| formula | space group | theory | remark | energy of formation [eV/atom] |
|---|---|---|---|---|
| Rb2LiLuCl6 | R-3m | WC | - | -2.24 |
| Li2BeCrO4 | C222_1 | PBE+U | - | -2.40 |
| GaB7N4Sb4 | Pmm2 | DFT-LDA | doubtful: it includes the strain energy of another functional's geometry | 0.21 |
| K2WF4Cl2 | P4/mmm | PET-MAD-S 1.6 (machine-learned potential) | doubtful: it relaxed to a cell whose proportions differ from the given one's by over 8% | -1.97 |
| Pb2SiC | R3m | optB88-vdW | doubtful: it includes the strain energy of another functional's geometry | 0.82 |
| Ge2SSeTe2 | C2/m | DFT (PBE) | - | -0.03 |
| LiAu2H6 | P321 | DFT (r2SCAN) | doubtful: it includes the strain energy of another functional's geometry | 0.11 |
| CsBa2Br5 | I4/mcm | DFT-LDA | doubtful: it includes the strain energy of another functional's geometry | -2.36 |